Computed values

a free-standing (111) film of 5 cation layers cut from polar orthorhombic (Pca21) HfO2 (polar axis c, at -3% biaxial strain, with 1 × (OH⁻ added on the positive face and H⁺ added on the negative face) per 42 Å² cell) was studied in r2SCAN+rVV10 (remark: not checked against measurements), where its polar displacement in the film's middle as a share of the bulk's (along the bulk's direction) equals 100 %, its polar displacement of the cations relative to the anions in the film's middle (in-plane magnitude) equals 0.238 Å and its polar displacement of the cations relative to the anions in the film's middle (toward the positive face) equals 0.194 Å.